DFT results

DFT-HSE06 predicts that a substitutional niobium impurity at the tantalum site (next to 6 Ir, 5 Si and 4 Ta) in ZrTa₃Ir₄Si₄ (#6) (1 out of 6) (remark: doubtful: it includes the strain energy of another functional's geometry) has a substitutional energy of -0.16 eV. DFT-HSE06 predicts that Ga₄NP₂As(010) surface (#8) (t_film = 3.7 Å) has an E_vac − E_CBM of 3.10 eV. DFT-PBEsol gives Ni₃CuAl₂(110) surface (#123) (t_film = 6.1 Å) a work function φ of 4.97 eV. DFT-r2SCAN gives NaLiMg₄In₂Se₈ (#6) an electron effective mass m* of 0.20 m0.